DFT results

Task: estimate the CCSD(T)//ωB97X-D3(BJ) result for the gas-phase dissociative ionization e⁻ + SnH2Et → SnHEt⁺ + H + 2 e⁻ (remark: not checked against measurements).
Answer: thermochemical threshold energy at 0 K 9.95 eV

Q: What does r2SCAN-D4//ωB97X-D3(BJ) give for the gas-phase ion-pair formation e⁻ + RhCp(PH3) → RhCp⁻ + PH3⁺ + e⁻ (remark: not checked against measurements; a ground state's spin is unsure)?
A: The thermochemical threshold energy at 0 K is 10.70 eV.